MoO2I2* on tetragonal MoSi2(110) (Mo/Si termination) was studied in rev-vdW-DF2, where its shortest bond from adsorbate Mo to surface Si equals 2.49 Å, its shortest bond from adsorbate Mo to surface Mo equals 2.91 Å, its shortest bond from adsorbate I to surface Mo equals 2.96 Å, its shortest bond from adsorbate I to surface Si equals 3.13 Å, its shortest bond from adsorbate O to surface Mo equals 2.01 Å and its longest Mo-I bond length within the adsorbate equals 2.88 Å.

MoF on Si-precovered (14.8 nm⁻²), Si-terminated Mo3Si(110) (1.35 nm² cell) was studied in rev-vdW-DF2 (remark: the surface itself rearranges; the layer has a lower arrangement that the search missed), where its shortest bond from adsorbate Mo to surface Si equals 2.41 Å, its shortest bond from adsorbate Mo to surface Mo equals 3.31 Å and its Mo-F bond length within the adsorbate equals 1.90 Å.